compound  symmetry  case  functional  remark  result  observed
Cs2Te3  Immm  -  PBEsol  -  transverse acoustic velocity vT in polycrystalline form 1.389 km s⁻¹; Debye temperature ΘD from the average sound velocity 132.6 K  -
SrHfP2  R3m, #160  germanium at the phosphorus position (GeP) (6-fold site), 1 in 14  r2SCAN+SOC  -  DOS near EF (about ±0.4 eV) 0.207 states/eV per atom  -
SrSc2Te4  P2_1/m, #11  yttrium at the strontium position (YSr), 1 in 4  BEEF-vdW  doubtful: it includes the strain energy of another functional's geometry  substitutional energy 0.68 eV  -
BaSr2Pd2(100) slab  Cmc2_1, #36  8.9 Å film  vdW-DF3-opt2  -  work function 2.79 eV  -
michenerite (PdBiTe)  -  (001) slab, 6.6 Å film  HSE06  -  calculated energy band gap 0.65 eV  bulk PdBiTe (cobaltite type, P213): band gap = 0 eV (a metal, no gap)
YGe(001) slab  I4_1/amd, #141  16.0 Å film  HSE06  -  work function 2.55 eV  -
cobalt metagermanate  C2/c, #15  aluminum at the germanium position (AlGe), 1 in 8  r2SCAN0  doubtful  calculated max. energy gap near EF 1.974 eV  -
Mg2NiAg(110) slab  P4/mmm, #123  10.8 Å film  LDA  -  work function 4.14 eV  -
La5Ag4Cu(101) slab  P4/mmm, #123  7.2 Å film  PBEsol  -  γ_surf 1.00 J/m²  -
TiVGe(001) slab  P4/nmm, #129  14.0 Å film  r2SCAN+rVV10  -  work function 3.41 eV  -
BaAgBiTe3(010) slab  P2_1/m, #11  9.0 Å film  PBEsol  -  electron affinity χ 3.58 eV  -
Cr3MnGa2  P4mm, #99  -  r²SCAN  -  lattice constant a 2.913 angstrom; unit-cell parameter c 8.504 angstrom  -
β-dialuminium titanium pentaoxide  -  -  MS1  -  calculated max. energy gap near EF 3.584 eV; calculated HOMO-LUMO gap 3.584 eV  -
AuAg2In  I4/mmm, #139  -  PBEsol  -  calculated energy band gap 0.00 eV  -
Ba6Ag5Ga  C2/m  neutral Ba vacancy (14-fold site), 24-atom cell  PBEsol  doubtful: the cell, or its vacuum, may be too small for this result  DOS near EF (about ±0.4 eV) 0.742 states/eV per atom  -
BaSrAs4F16  C2/m, #12  -  rev-vdW-DF2  doubtful  me* 3.12 m_e  -
Ta2CrMn8Al  P3m1, #156  -  PBEsol+DMFT  -  largest long-lived d-shell local moment in the paramagnetic state 2.519 μ_B; instantaneous d-shell moment (maximum over sites) 3.138 μ_B  -
Ba2SnBi2  Immm, #71  -  mBEEF  doubtful: it includes the strain energy of another functional's geometry  E_form -0.80 eV per atom  -
MgHf3N4  Pm-3m, #221  neutral magnesium-site vacancy (VMg), 32-atom cell, from the pure elements  r²SCAN  doubtful  E_form 1.51 eV  -
InGa6As7  R3, #146  -  r²SCAN  -  lattice constant a 10.72 angstrom; unit-cell parameter c 9.931 angstrom  -
La4Ag3Zn  P4/mmm, #123  indium at the zinc position (InZn), 1 in 4  PBEsol  -  substitutional energy -0.51 eV  -
Co3NiGe8  C2  -  r²SCAN  -  DOS near EF (about ±0.4 eV) 0.322 states/eV per atom  -
Ta6TiC7  R-3m, #166  molybdenum at the tantalum position (MoTa) (site 3 of 3), 5.56% Mo  r²SCAN  -  lattice constant a 3.142 angstrom; unit-cell parameter c 53.78 angstrom; avg. dopant–NN distance (6 neighbors) 2.243 angstrom; relative change in volume per atom -0.276 %  -
Mg2Al2Se5  P-3m1, #164  zinc at the aluminum position (ZnAl), 1 in 8  PBEsol+D3  doubtful: the moment doesn't fit the electron count, so bands are partly filled on this k-mesh  total magnetic moment per cell 0.557 μ_B; largest single-site spin moment (m_max) 0.066 μ_B  -
TiTaNbRu3  P4mm, #99  -  PBEsol  -  DOS near EF (about ±0.4 eV) 0.755 states/eV per atom  -
Ba2RuFeO6  Fm-3m  F substituting for O, 1 in 24  HSE06  not the ground state; doubtful: it includes the strain energy of another functional's geometry  substitutional energy -1.61 eV  -
Sr3Au2Ge2  C2/m  (001) surface, 14.5 Å film  r²SCAN  -  calculated energy band gap 0.00 eV  -
Pd8Si2P(110) slab  C2/m, #12  7.7 Å film  PBEsol  -  calculated energy band gap 0.00 eV  -
Sc6Si2C(111) slab  Fm-3m, #225  10.0 Å film  HSE12s  doubtful: it includes the strain energy of another functional's geometry  γ_surf 1.14 J/m²  -
Hf2WAl3  R-3m  Si substituting for Al, 1 in 12  HSE06  -  DOS near EF (about ±0.4 eV) 0.422 states/eV per atom  -
Ti4MoNi  P4/mmm, #123  -  HSEsol  -  average volume per atom 14.8 A^3/atom  -
Sc5GeS5  C2/m, #12  -  PBEsol  -  transverse acoustic velocity vT in polycrystalline form 3.980 km s⁻¹; Debye temperature ΘD from the average sound velocity 490.8 K  -